Computed values

cubic CdF<sub>2</sub>(111) with an orthorhombic Ag<sub>2</sub>SO<sub>4</sub>(001) overlayer was studied in r²SCAN+rVV10, where its work per unit area to separate the interface into two free surfaces equals 0.612 J/m^2, its shortest film–substrate distance equals 2.21 angstrom and its dipole potential step across the interface equals 0.415 eV.
rhombohedral MgAl<sub>2</sub>Se<sub>4</sub>(0001) with a rhombohedral Y<sub>2</sub>C(0001) overlayer was studied in r²SCAN+rVV10 (remark: this method failed a lab check: work of separation), where its work per unit area to separate the interface into two free surfaces equals 1.33 J/m^2.
orthorhombic Y<sub>3</sub>TaO<sub>7</sub>(100) with an orthorhombic GdAlO<sub>3</sub>(100) overlayer was studied in r²SCAN+rVV10, where its work per unit area to separate the interface into two free surfaces equals 1.81 J/m^2, its shortest film–substrate distance equals 1.91 angstrom and its dipole potential step across the interface equals 2.01 eV.
cubic ZnGa<sub>2</sub>O<sub>4</sub>(100) with a cubic ZnAl<sub>2</sub>O<sub>4</sub>(100) overlayer, lattice match 2 was studied in r²SCAN+rVV10, where its work per unit area to separate the interface into two free surfaces equals 5.43 J/m^2, its shortest film–substrate distance equals 1.89 angstrom and its dipole potential step across the interface equals 0.496 eV.